DFT results

Crystal & Case & Functional & Remark & Shortest Cl–Co interatomic distance [Å] & Shortest Cl–Si interatomic distance [Å] & net atomic charge of the Cl solute from Bader analysis [e] & Extra boundary-normal displacement of the grains compared with the clean boundary (positive = expansion) [Å] \\
\hline
Cl substituting for Si at the Σ3 (112)[1-10] symmetric tilt grain boundary in fluorite CoSi2 & 2.89 solute atoms per nm² & r²SCAN & the solute changed the boundary's structure & 2.18 & 2.77 & -0.56 & 0.06 \\